Calculations on Ba2AuO2I (space group R-3m) with r2SCAN+rVV10 yield a bulk modulus of 45 GPa, a shear modulus of 14 GPa and a Young's modulus of 38 GPa.

Calculations on ThCr2Si2-type SrCo2Si2 with r2SCAN+rVV10 yield a bulk modulus of 87 GPa, a shear modulus of 71 GPa and a Young's modulus of 166 GPa.